According to AM05, the (001) surface of NaTl (Fd-3m) (5.6 Å film) (remark: doubtful) has a density of states within about 0.2 eV of the Fermi level of 0.735 states/eV per atom.
At the DFT (PBEsol) level, a (001) film of NiSi (about 9 Å thick, with Ir for the outermost Ni) shows a density of states within about 0.2 eV of the Fermi level of 0.428 states/eV per atom.
According to DFT (PBE), the (110) surface of MnCoCuAl (P4mm) (8.3 Å film) (remark: not the ground state) has a density of states within about 0.2 eV of the Fermi level of 0.574 states/eV per atom, a spin polarisation near the Fermi level of -10.12 % and a largest spin moment on one atom of 3.520 μB.
At the DFT-LDA level, a (11$\bar{2}$0)-oriented GaSbP$_{6}$ surface (No. 160) (slab thickness = 18.2 Å) shows a density of states within about 0.2 eV of the Fermi level of 0.212 states/eV per atom.
According to DFT (PBE), a (110)-oriented L10 ZnPt surface (slab thickness = 18.3 Å) has a density of states within about 0.2 eV of the Fermi level of 0.276 states/eV per atom.
At the DFT-LDA level, the (100) surface of MnGaSn (P4/nmm) (10.1 Å film) shows a density of states within about 0.2 eV of the Fermi level of 0.531 states/eV per atom, a spin polarisation near the Fermi level of -37.15 % and a largest spin moment on one atom of 2.449 μB.
Experimentally, FeBr2 (P-3m1) has an ordered moment of 4.2 μB (for Fe, 4.2 K). At the rev-vdW-DF2 level, CdI2-type iron(II) bromide (No. 164) shows a density of states within about 0.2 eV of the Fermi level of 0.941 states/eV per atom, a mean Fermi velocity of 1.241 10⁵ m/s, a spin polarisation near the Fermi level of -100 % and a largest spin moment on one atom of 3.452 μB.
At the DFT-LDA level, a (100)-oriented NiIrSi$_{2}$ surface (No. 31) (slab thickness = 7.0 Å) shows a density of states within about 0.2 eV of the Fermi level of 0.506 states/eV per atom.